Simulation summary

compound; symmetry; case; theory; D(E) averaged from about 0.2 eV below to about 0.2 eV above E_F [states/eV per atom]
Ba2Pd4AuP3; P-4m2, no. 115; -; DFT-HSE06; 0.366
CuPtNiGa; P4/nmm, no. 129; in the unit cell of PtAuNiGa; DFT (LDA); 0.474
Sb2Ga2STe5; Cm; -; SG4; 0.135
monoclinic NbTe2; C2/m; +4.5% biaxial strain in the (010) plane; MS-B86bl; 0.442